DFT results

| formula | method | remark | minimum activation energy for surface diffusion by hopping [eV] |
|---|---|---|---|
| single Ru adatom on a coherently strained Zn bilayer on a substrate of Cu(100) | r²SCAN+rVV10 | not checked against measurements; the search for paths was incomplete; a lower site may have been missed; the adatom is metastable, as it's lower once it enters or rearranges the surface; it may sink or react before it hops; the adatom is partly embedded, or the surface buckles under it; probably depends on the cell's size; the added element's arrangement is assumed | 0.389 |